DFT results

With PBE, we obtain for the (110) surface of Heusler VMn2Al (Fm-3m) (8.2 Å film) (remark: doubtful) a work function Φ of 4.74 eV. With PBE+D3(BJ), we obtain for Sb7AsS12 (Pm, monoclinic) an effective mass of electrons of 0.44 m₀. With PBE, we obtain for a neutral Zn vacancy in MgZnO2 (R-3m) (32-atom cell, from the pure elements) a defect formation energy of 4.58 eV. With rev-vdW-DF2, we obtain for a neutral S vacancy (next to 3 Ta) in MoTaS4 (P-6m2) (24-atom cell, from the pure elements) a defect formation energy of 3.06 eV.